First-principles data

- Nb2CH2 [Fdd2], (010) surface: r2SCAN surface energy per unit area 1.4 J/m²
- rhombohedral NaYMgTeSe2(11-20) [R3m, No. 160]: r2SCAN surface energy per unit area 0.6 J/m²